Calculated properties

HSE06 on r2SCAN geometries run on a-InGaZnO4 cooled at a rate of 270 × 10¹² K/s, Zn atom (neighbours O at 1.85, 1.88, 2.08 and 2.09 Å; nearest metal In at 3.10 Å; 2.75 Å from the defect) at interstitial H (charge +1; as a hydroxyl; nearest metals In at 2.4 Å, In at 2.6 Å, Zn at 2.8 Å, Zn at 2.8 Å and Ga at 2.8 Å) (remark: such values missed their lab check; a learned potential made the glass) finished: quadrupole coupling C_Q of ⁶⁷Zn = -32.2 MHz, field-gradient asymmetry η = 0.73
rev-vdW-DF2//r2SCAN+rVV10 run on amorphous SiO2 with 4.1 F per nm², reaction HfCl4 → HfCl3* + Cl* (opening one of the surface's Si-O bonds), 1.45 nm² cell (remark: not checked against measurements; one patch of a glass that a learned potential made; the slab has a lower form) finished: reaction energy (from the separated reactants to the adsorbed products) = -0.48 eV